DFT results

## gaseous BH2Et, name: ethylborane
B2GP-PLYP-D3(BJ)//ωB97X-D3(BJ) results
vertical IP: 11.32 eV
IE_ad: 10.15 eV

## gaseous IrCp2, name: bis(cyclopentadienyl)iridium
ωB97M-V//ωB97X-D3(BJ) results
remark: not checked against measurements
vertical IP: 4.52 eV
IE_ad: 4.05 eV
adiabatic electron affinity (AEA): 0.38 eV
vertical electron detachment energy of the anion: 1.31 eV

## gaseous PCl2(OSiMe3), name: dichloro(trimethylsiloxy)phosphine
ωB97M-V//ωB97X-D3(BJ) results
remark: not checked against measurements
vertical IP: 9.79 eV
IE_ad: 8.88 eV
adiabatic electron affinity (AEA): 0.88 eV
vertical electron detachment energy of the anion: 3.11 eV

## gaseous LiH, name: lithium hydride
r2SCAN-D4//ωB97X-D3(BJ) results
remark: not checked against measurements
vertical IP: 7.96 eV
adiabatic ionization energy (AIE) with the cation as a loose complex of fragments: 7.59 eV
VEA: 0.36 eV

## gaseous HfCpMe3, name: (cyclopentadienyl)trimethylhafnium
r2SCAN-D4//ωB97X-D3(BJ) results
remark: not checked against measurements
vertical IP: 8.35 eV
IE_ad: 8.12 eV

## gaseous HfCp(NH2), name: amido(cyclopentadienyl)hafnium
r2SCAN-D4//ωB97X-D3(BJ) results
remark: not checked against measurements
vertical IP: 6.27 eV
IE_ad: 5.84 eV
VEA: 0.31 eV
adiabatic electron affinity (AEA): 0.35 eV
vertical electron detachment energy of the anion: 0.33 eV

## gaseous CoBr(CO)3, name: bromotricarbonylcobalt
r2SCAN-D4//ωB97X-D3(BJ) results
remark: not checked against measurements; a ground state's spin is unsure
vertical IP: 9.05 eV
IE_ad: 8.68 eV
adiabatic electron affinity (AEA): 2.48 eV

## gaseous CuMe2, name: dimethylcopper
PBE0-D3(BJ)//ωB97X-D3(BJ) results
remark: not checked against measurements
vertical IP: 8.45 eV
adiabatic IE with rearrangement upon ionization: 6.51 eV

## gaseous W(CO)4(NH3), name: amminetetracarbonyltungsten
r2SCAN-D4//ωB97X-D3(BJ) results
remark: not checked against measurements
vertical IP: 7.62 eV
IE_ad: 7.54 eV
VEA: 1.09 eV
adiabatic electron affinity (AEA): 1.45 eV
vertical electron detachment energy of the anion: 1.64 eV

## gaseous AlMe3, name: trimethylaluminium (TMA)
PBE0-D3(BJ)//ωB97X-D3(BJ) results
vertical IP: 9.52 eV
IE_ad: 8.75 eV

## gaseous TaF2Cl2, name: dichlorodifluorotantalum
PBE0-D3(BJ)//ωB97X-D3(BJ) results
remark: not checked against measurements
vertical IP: 8.25 eV
IE_ad: 7.35 eV
VEA: 0.90 eV
adiabatic electron affinity (AEA): 1.80 eV
vertical electron detachment energy of the anion: 2.64 eV

## gaseous In(NCO)2, name: bis(isocyanato)indium
r2SCAN-D4//ωB97X-D3(BJ) results
remark: not checked against measurements
vertical IP: 8.92 eV
IE_ad: 8.23 eV
VEA: 2.76 eV
adiabatic electron affinity (AEA): 3.39 eV
vertical electron detachment energy of the anion: 3.79 eV

## gaseous GaMe2(iBu), name: isobutyldimethylgallium
r2SCAN-D4//ωB97X-D3(BJ) results
remark: this method's mean absolute error is over its lab check's limit
vertical IP: 8.59 eV

## gaseous PhCN, name: benzonitrile
B2GP-PLYP-D3(BJ)//ωB97X-D3(BJ) results
vertical IP: 9.83 eV
IE_ad: 9.65 eV
adiabatic electron affinity (AEA): 0.00 eV

## gaseous NbCl5(NH3), name: amminepentachloroniobium
ωB97M-V//ωB97X-D3(BJ) results
remark: not checked against measurements
vertical IP: 10.69 eV
IE_ad: 9.71 eV
VEA: 2.75 eV
adiabatic electron affinity (AEA): 3.14 eV
vertical electron detachment energy of the anion: 3.37 eV

## gaseous Mo(EtCp)(NO), name: (ethylcyclopentadienyl)(nitrosyl)molybdenum
r2SCAN-D4//ωB97X-D3(BJ) results
remark: not checked against measurements; a ground state's spin is unsure
vertical IP: 6.42 eV
IE_ad: 6.14 eV
VEA: 1.10 eV
adiabatic electron affinity (AEA): 1.31 eV

## gaseous SnH2(NMe3), name: dihydrido(trimethylamine)tin
B2GP-PLYP-D3(BJ)//ωB97X-D3(BJ) results
remark: not checked against measurements
vertical IP: 7.45 eV
IE_ad: 6.96 eV
adiabatic electron affinity (optimised anion fragmented but still loosely held together): 0.18 eV
vertical photodetachment energy of the anion (loosely associated fragments): 1.26 eV

## gaseous RhF2, name: rhodium difluoride
r2SCAN-D4//ωB97X-D3(BJ) results
remark: not checked against measurements
vertical IP: 10.67 eV
IE_ad: 10.50 eV
VEA: 2.44 eV
adiabatic electron affinity (AEA): 2.56 eV
vertical electron detachment energy of the anion: 2.74 eV

## gaseous ScHCl2, name: dichlorohydridoscandium
B2GP-PLYP-D3(BJ)//ωB97X-D3(BJ) results
remark: not checked against measurements
vertical IP: 10.66 eV
adiabatic IE with rearrangement upon ionization: 9.30 eV
VEA: 1.23 eV
adiabatic electron affinity (AEA): 1.47 eV
vertical electron detachment energy of the anion: 1.72 eV

## gaseous InBr3(CO), name: tribromo(carbonyl)indium
ωB97M-V//ωB97X-D3(BJ) results
remark: not checked against measurements
vertical IP: 10.59 eV
IE_ad: 9.87 eV
VEA: 0.76 eV
adiabatic electron affinity (optimised anion fragmented but still loosely held together): 2.23 eV
vertical photodetachment energy of the anion (loosely associated fragments): 3.42 eV

## gaseous SnH2(tBu), name: (tert-butyl)dihydridotin
CCSD(T)//ωB97X-D3(BJ) results
remark: not checked against measurements
vertical IP: 7.57 eV
IE_ad: 6.88 eV
VEA: 1.29 eV
adiabatic electron affinity (AEA): 1.89 eV
vertical electron detachment energy of the anion: 2.27 eV

## gaseous Sb4, name: tetraantimony
B2GP-PLYP-D3(BJ)//ωB97X-D3(BJ) results
remark: not checked against measurements
vertical IP: 8.00 eV
IE_ad: 7.60 eV
adiabatic electron affinity (AEA): 0.70 eV

## gaseous AlMe(OSiMe3), name: methyl(trimethylsiloxo)aluminium
ωB97M-V//ωB97X-D3(BJ) results
remark: not checked against measurements
vertical IP: 7.07 eV
adiabatic IE with rearrangement upon ionization: 6.03 eV
VEA: 0.87 eV
adiabatic electron affinity (AEA): 1.22 eV
vertical electron detachment energy of the anion: 1.55 eV

## gaseous BF2I, name: difluoroiodoborane
ωB97M-V//ωB97X-D3(BJ) results
vertical IP: 10.35 eV
IE_ad: 10.11 eV

## gaseous Li(allyl), name: (allyl)lithium
PBE0-D3(BJ)//ωB97X-D3(BJ) results
remark: not checked against measurements
vertical IP: 6.81 eV
IE_ad: 6.44 eV

## gaseous SiH2(NCO), name: dihydrido(isocyanato)silicon
CCSD(T)//ωB97X-D3(BJ) results
remark: not checked against measurements
vertical IP: 8.55 eV
IE_ad: 7.56 eV
VEA: 1.25 eV
adiabatic electron affinity (AEA): 1.93 eV
vertical electron detachment energy of the anion: 2.57 eV

## gaseous SrF2, name: strontium difluoride
r2SCAN-D4//ωB97X-D3(BJ) results
remark: not checked against measurements
vertical IP: 10.49 eV
IE_ad: 10.01 eV
VEA: 0.67 eV
adiabatic electron affinity (AEA): 0.74 eV
vertical electron detachment energy of the anion: 0.85 eV

## gaseous SiH2(OH), name: dihydrido(hydroxo)silicon
r2SCAN-D4//ωB97X-D3(BJ) results
remark: not checked against measurements
vertical IP: 8.45 eV
IE_ad: 7.47 eV
VEA: 0.38 eV
adiabatic electron affinity (AEA): 1.00 eV
vertical electron detachment energy of the anion: 1.70 eV

## gaseous GeBr2I, name: dibromoiodogermyl radical
PBE0-D3(BJ)//ωB97X-D3(BJ) results
remark: not checked against measurements
vertical IP: 8.74 eV
IE_ad: 7.95 eV
adiabatic electron affinity (AEA): 3.71 eV

## gaseous PtS2, name: platinum disulfide
CCSD(T)//ωB97X-D3(BJ) results
remark: not checked against measurements
vertical IP: 9.83 eV
adiabatic electron affinity (AEA): 3.14 eV
vertical electron detachment energy of the anion: 3.21 eV

## gaseous InF3(thf), name: trifluoro(tetrahydrofuran)indium
ωB97M-V//ωB97X-D3(BJ) results
remark: not checked against measurements
vertical IP: 11.46 eV
adiabatic IE with rearrangement upon ionization: 9.65 eV
VEA: 0.01 eV
adiabatic electron affinity (optimised anion fragmented but still loosely held together): 1.52 eV
vertical photodetachment energy of the anion (loosely associated fragments): 3.95 eV

## gaseous CrOCl2, name: dichlorooxochromium
B2GP-PLYP-D3(BJ)//ωB97X-D3(BJ) results
remark: not checked against measurements; spin-contaminated
vertical IP: 11.36 eV
IE_ad: 10.78 eV
VEA: 2.38 eV
adiabatic electron affinity (AEA): 2.88 eV